Ac2SiI2 (space group P-3m1), -2% biaxial strain in the (0001) plane; rev-vdW-DF2; lattice parameter a: 4.532 Å; lattice constant c: 11.19 Å; density ρ: 6.138 g/cm^3; mean nearest-neighbour (NN) spacing: 3.249 Å; shortest center-to-vertex distance in the Ac coordination polyhedron: 3.148 Å; maximum first-shell Ac–neighbour separation r_max: 3.402 Å
WPdSi (tungsten palladium silicide) (space group Pnma, No. 62); MACE-MPA-0 (machine-learned potential) (remark: doubtful: it relaxed to a cell whose proportions differ from the given one's by over 8%); VRH shear modulus G: 52.34 GPa; isotropic Young's modulus in the Voigt–Reuss–Hill (VRH) scheme: 146.9 GPa; Hill-averaged Poisson ratio: 0.403; longitudinal sound speed in the polycrystalline material: 5.049 km/s; transverse acoustic velocity v_T in polycrystalline form: 2.031 km/s; Debye temperature from elastic wave velocities: 284.9 K
TiNi2Si6 (space group P-3m1); DFT-LDA; density of states N(E) averaged over approximately E_F ± 0.2 eV: 0.408 states/eV per atom
TlPdF3 (thallium palladium fluoride) (space group Pm-3m, No. 221); BLYP; average volume per atom: 17.1 Å³ per atom
Sb4SeS2 (space group R-3m); r2SCAN+rVV10; second-order elastic constant C44: 26.05 GPa; Hill-averaged Poisson ratio: 0.264
NaLa2TlTe4 (sodium lanthanum thallium telluride) (space group P2/m, No. 10); r2SCAN meta-GGA; formation energy per atom: -1.51 eV/atom
silicon disulfide (space group P21/c, No. 14), lattice parameters set to GeS2 values; r2SCAN+rVV10; mean nearest-neighbour (NN) spacing: 2.141 Å; average Si-site bond length (4 nearest neighbors): 2.147 Å
intermetallic Sc2Ru4GaZn (space group P4/mmm, No. 123); DFT (PBEsol); density of states N(E) averaged over approximately E_F ± 0.2 eV: 1.098 states/eV per atom
ScGe2BiTe5 (space group P3m1), -3% biaxial strain in the (0001) plane; r2SCAN+rVV10; hole effective mass m_h* harmonically averaged over directions: 0.206 m0; total energy per atom referenced to zero strain: 15.87 meV per atom; direction-averaged in-plane stress σ_ip (positive for tension): -2.907 GPa
Co2AgCu (space group P4mm); DFT-LDA (remark: without LO-TO splitting); highest Γ-point phonon frequency: 300 1/cm
NaMgSb (space group P4/nmm); DFT-LDA; electron effective mass m*: 0.39 m0
C8H5ClN2O6 (space group P-1, No. 2); DFT-LDA; calculated energy band gap: 2.42 eV